Computed values

| Crystal | Symmetry | System | Method | Remark | Result |
|---|---|---|---|---|---|
| tetragonal Bi₂CuO₄ (copper bismuthate) | I4/mmm, No. 139 | (100) surface plane, t_film = 7.8 Å | PBEsol | - | mean density of states in a window of roughly ±0.2 eV centred on EF 0.434 states/eV per atom |
| trigonal YGa₃Al₂ | P3̄m1, No. 164 | (112̄0) surface plane, t_film = 6.8 Å | HSE06 | doubtful | mean density of states in a window of roughly ±0.2 eV centred on EF 0.296 states/eV per atom |
| AgZnTe₂ | - | thin (110)-oriented layer, ≈9 Å thick, Te → Se substitution at the outermost Te sites | r2SCAN | doubtful: the cells may differ in a second way, such as a distortion that only some of them made, so their differences needn't come from the stated change | mean density of states in a window of roughly ±0.2 eV centred on EF 0.533 states/eV per atom |
| monoclinic Ti₄AlSb | C2/m, No. 12 | (110) surface plane, t_film = 6.8 Å | PBEsol | - | mean density of states in a window of roughly ±0.2 eV centred on EF 1.239 states/eV per atom |
| monoclinic PtSeTe | C2/m, No. 12 | (010) surface plane, t_film = 6.0 Å | mBEEF | - | mean density of states in a window of roughly ±0.2 eV centred on EF 0.564 states/eV per atom |
| MgGa₂ | - | thin (0001)-oriented layer, ≈10 Å thick, Ga → Sn substitution at the outermost Ga sites | PBEsol | - | mean density of states in a window of roughly ±0.2 eV centred on EF 0.402 states/eV per atom |
| orthorhombic TiNiAl₂ | Cmcm, No. 63 | (001) surface plane, t_film = 15.6 Å | HSE06 | - | mean density of states in a window of roughly ±0.2 eV centred on EF 0.368 states/eV per atom |
| Pd4Te | P-421c | - | r2SCAN | - | mean density of states in a window of roughly ±0.2 eV centred on EF 0.401 states/eV per atom |
| Cu₃Sn | - | thin (111)-oriented layer, ≈9-Å-thick layer | PBEsol | - | mean density of states in a window of roughly ±0.2 eV centred on EF 0.437 states/eV per atom |
| monoclinic Ti₃CuGa₃ | C2/m, No. 12 | (100) surface plane, t_film = 9.8 Å | HSE06 | - | mean density of states in a window of roughly ±0.2 eV centred on EF 0.609 states/eV per atom |
| monoclinic FrRbO₄ | C2/m, No. 12 | (010) surface plane, t_film = 4.3 Å | r2SCAN | - | mean density of states in a window of roughly ±0.2 eV centred on EF 1.934 states/eV per atom |
| trigonal Ti₂AgCu₃ | P3m1, No. 156 | (112̄0) surface plane, t_film = 4.0 Å | PBEsol | - | mean density of states in a window of roughly ±0.2 eV centred on EF 0.961 states/eV per atom |
| orthorhombic NbPt₂ | Immm, No. 71 | - | r2SCAN | - | mean density of states in a window of roughly ±0.2 eV centred on EF 0.528 states/eV per atom; Fermi-surface average of vF 6.404 10⁵ m/s |
| tetragonal Sr₂Pd | I4/mcm, No. 140 | (100) surface plane, t_film = 3.7 Å | HISS | - | mean density of states in a window of roughly ±0.2 eV centred on EF 0.626 states/eV per atom |
| trigonal BaCaPt₂Ga₂ | P3̄m1, No. 164 | (112̄0) surface plane, t_film = 8.8 Å | vdW-DF | - | mean density of states in a window of roughly ±0.2 eV centred on EF 0.533 states/eV per atom |
| Y3PtPd2Sn3 | P-62m | (10-10) surface, 12.9 Å film | HSEsol | - | mean density of states in a window of roughly ±0.2 eV centred on EF 0.449 states/eV per atom |
| tetragonal Mo₂RuCu | P4mm, No. 99 | (110) surface plane, t_film = 9.0 Å | HISS | - | mean density of states in a window of roughly ±0.2 eV centred on EF 0.599 states/eV per atom |
| hexagonal Sc₂Zn₃Al | P6₃/mmc, No. 194 | (101̄0) surface plane, t_film = 4.5 Å | HSE06 | - | mean density of states in a window of roughly ±0.2 eV centred on EF 0.749 states/eV per atom |
| hexagonal Y₃Ir₂NiAl₃ | P6̄2m, No. 189 | (101̄0) surface plane, t_film = 17.9 Å | PBEsol | - | mean density of states in a window of roughly ±0.2 eV centred on EF 0.690 states/eV per atom |
| monoclinic AgSn₂Bi | P2₁/m, No. 11 | (100) surface plane, t_film = 7.9 Å | PBEsol | - | mean density of states in a window of roughly ±0.2 eV centred on EF 0.384 states/eV per atom |
| Pt2Te | P63/mmc | (0001) surface, 17.4 Å film | HSE06 | - | mean density of states in a window of roughly ±0.2 eV centred on EF 0.268 states/eV per atom |
| Fe3Al | - | (10-10) film, about 9 Å thick ({10-10} on the underlying hexagonal axes) | r2SCAN | - | mean density of states in a window of roughly ±0.2 eV centred on EF 0.655 states/eV per atom; spin polarization near the Fermi level -32.55 %; highest spin magnetic moment among all atomic sites 2.712 μB |
| tetragonal MoFe₄ | I4/mmm, No. 139 | (001) surface plane, t_film = 14.5 Å | PBEsol+SOC | - | mean density of states in a window of roughly ±0.2 eV centred on EF 1.060 states/eV per atom; highest spin magnetic moment among all atomic sites 2.965 μB; maximum absolute local orbital moment 0.093 μB |
| ZrRhCuIn | - | thin (110)-oriented layer, ≈9-Å-thick layer | vdW-DF3-opt2 | - | mean density of states in a window of roughly ±0.2 eV centred on EF 0.718 states/eV per atom |
| orthorhombic TiMo | Pmmn, No. 59 | (010) surface plane, t_film = 4.4 Å | HSE06 | - | mean density of states in a window of roughly ±0.2 eV centred on EF 0.628 states/eV per atom |
| UCuGa | P63/mmc | (10-10) surface, 11.9 Å film | PBEsol+SOC | - | mean density of states in a window of roughly ±0.2 eV centred on EF 1.666 states/eV per atom; highest spin magnetic moment among all atomic sites 2.094 μB; maximum absolute local orbital moment 1.018 μB |
| tetragonal Ti₃GaC | P4/mbm, No. 127 | - | PBEsol | - | mean density of states in a window of roughly ±0.2 eV centred on EF 0.603 states/eV per atom |
| MgPd₂Cu | - | thin (110)-oriented layer, ≈11 Å thick, Cu → Au substitution at the outermost Cu sites | PBEsol | - | mean density of states in a window of roughly ±0.2 eV centred on EF 0.252 states/eV per atom |
| Ge2C | I41/amd | - | HISS | - | mean density of states in a window of roughly ±0.2 eV centred on EF 0.040 states/eV per atom |
| orthorhombic ZrGa₂ | Cmmm, No. 65 | (010) surface plane, t_film = 19.2 Å | AM05 | - | mean density of states in a window of roughly ±0.2 eV centred on EF 0.380 states/eV per atom |
| tetragonal Mg₂Pd | I4/mcm, No. 140 | (101) surface plane, t_film = 6.3 Å | HSE06 | doubtful | mean density of states in a window of roughly ±0.2 eV centred on EF 0.326 states/eV per atom |
| Ta4WMn5 | P4/mmm | (110) surface, 8.5 Å film | r2SCAN | - | mean density of states in a window of roughly ±0.2 eV centred on EF 0.752 states/eV per atom |